DFT results

Cl diffusion along the Σ11 (113)[1-10] symmetric tilt grain boundary in bcc Mo / DFT (PBEsol) (remark: the same calculation in r2SCAN missed its lab check) / Q ∥ [11̄0] (incl. any defect formation) 0.95 eV / Q ∥ [332̄] (incl. any defect formation) 3.52 eV / activation energy in the easiest direction minus the bulk value -2.22 eV / activation energy in the easiest direction minus the bulk value, plus the segregation energy -4.49 eV
S diffusion along the Σ9 (221)[1-10] symmetric tilt grain boundary in fcc Ir / RPBE (remark: the same calculation in r2SCAN missed its lab check) / Q ∥ [11̄0] (incl. any defect formation) 0.88 eV / Q ∥ [114̄] (incl. any defect formation) 2.47 eV / activation energy in the easiest direction minus the bulk value -1.75 eV / activation energy in the easiest direction minus the bulk value, plus the segregation energy -3.12 eV
Sc diffusion along the symmetric tilt grain boundary of hcp Ru with boundary plane (101̄2) and tilt axis [12̄10] / r2SCAN meta-GGA (remark: this method missed its lab check) / Q ∥ [12̄10] (incl. any defect formation) 3.64 eV / Q ∥ [101̄1̄] (incl. any defect formation) 4.46 eV / activation energy in the easiest direction minus the bulk value -1.17 eV / activation energy in the easiest direction minus the bulk value, plus the segregation energy -2.02 eV
H diffusion along the fcc-Rh (001) Σ5 twist grain boundary / DFT (PBEsol) (remark: the same calculation in r2SCAN missed its lab check) / Q ∥ [310] (incl. any defect formation) 0.28 eV / Q ∥ [1̄30] (incl. any defect formation) 0.28 eV / activation energy in the easiest direction minus the bulk value -0.21 eV / activation energy in the easiest direction minus the bulk value, plus the segregation energy -0.43 eV